* trigonal MgHf2Ni4Al (P312): PET-OMat-S (machine-learned potential) transverse speed of sound in a polycrystal 2.439 km/s, elastic Debye temperature 331.4 K
* tetragonal MoCo3Si2 (P4/mmm): PBEsol transverse speed of sound in a polycrystal 3.702 km/s, elastic Debye temperature 553.2 K
* monoclinic SnCu3O4 (Pc): MACE-MPA-0 (machine-learned potential) (remark: doubtful: it relaxed to a cell whose proportions differ from the given one's by over 8%) transverse speed of sound in a polycrystal 1.798 km/s, elastic Debye temperature 257.3 K
* Fe2Ni9Pb (P4/mmm): r2SCAN transverse speed of sound in a polycrystal 2.939 km/s, elastic Debye temperature 430.4 K
* orthorhombic InGa5P3As3 (Pmm2): PBEsol transverse speed of sound in a polycrystal 3.005 km/s, elastic Debye temperature 353.3 K
* rhombohedral Eu4MgIn3 (R-3m): PBEsol transverse speed of sound in a polycrystal 1.653 km/s, elastic Debye temperature 178.2 K
* tetragonal TaCo4Si5 (P4/mmm), constrained to the TaCo4Al5 lattice: r2SCAN transverse speed of sound in a polycrystal 2.057 km/s, elastic Debye temperature 300.5 K
* hexagonal Ni3In2Bi (P63/mmc): MACE-MPA-0 (machine-learned potential) transverse speed of sound in a polycrystal 2.080 km/s, elastic Debye temperature 262.6 K
* tetragonal Na2NiH4 (I4/mmm): PBEsol (remark: doubtful) transverse speed of sound in a polycrystal 3.291 km/s, elastic Debye temperature 508.7 K
* hexagonal Mg2Lu2O5 (P63/mmc): PBEsol transverse speed of sound in a polycrystal 2.857 km/s, elastic Debye temperature 400.4 K
* triclinic CdAuF5 (P-1), constrained to the CaAuF5 lattice: r2SCAN transverse speed of sound in a polycrystal 1.500 km/s, elastic Debye temperature 193.0 K
* NbB2 (P63/mmc), on the lattice of WB2: HSE06 (remark: doubtful) transverse speed of sound in a polycrystal 6.225 km/s, elastic Debye temperature 982.7 K; vs observed: unstrained NbB2 (P6/mmm): Debye temperature 701 K
* SrCuTeO6 (P-31c): SevenNet-l3i5 (machine-learned potential) transverse speed of sound in a polycrystal 2.704 km/s, elastic Debye temperature 373.7 K
* orthorhombic RhIn2 (Fmmm): r2SCAN transverse speed of sound in a polycrystal 2.202 km/s, elastic Debye temperature 265.7 K
* tetragonal Ni5PdIn2 (I4/mmm): r2SCAN transverse speed of sound in a polycrystal 2.704 km/s, elastic Debye temperature 380.3 K
* Mg3HgS3Se (Amm2), on the lattice of Cd3HgS3Se: PBEsol transverse speed of sound in a polycrystal 2.235 km/s, elastic Debye temperature 252.3 K
* orthorhombic KTlCdSnTe4 (I222): r2SCAN transverse speed of sound in a polycrystal 1.431 km/s, elastic Debye temperature 145.5 K
* monoclinic BaAl2ZrO6 (P21/c): PBEsol transverse speed of sound in a polycrystal 3.841 km/s, elastic Debye temperature 533.5 K
* rhombohedral Sr4Pd2Au (R3m), R3m atomic arrangement with 75% mixed pairs: PET-OMat-S (machine-learned potential) transverse speed of sound in a polycrystal 1.548 km/s, elastic Debye temperature 163.9 K
* tetragonal Ag2CoNiAl4 (P4mm): r2SCAN transverse speed of sound in a polycrystal 2.969 km/s, elastic Debye temperature 411.2 K
* orthorhombic LaMnRuP2 (F222): SevenNet-l3i5 (machine-learned potential) transverse speed of sound in a polycrystal 2.193 km/s, elastic Debye temperature 283.7 K
* monoclinic Mg4La2AuAg (Pm): PET-OMat-S (machine-learned potential) transverse speed of sound in a polycrystal 1.918 km/s, elastic Debye temperature 218.2 K
* monoclinic Li2HgSiS3Se (Cc): PET-OMat-S (machine-learned potential) transverse speed of sound in a polycrystal 2.069 km/s, elastic Debye temperature 244.4 K
* triclinic Ag2HgSiSeTe3 (P1): MACE-MPA-0 (machine-learned potential) transverse speed of sound in a polycrystal 1.095 km/s, elastic Debye temperature 115.4 K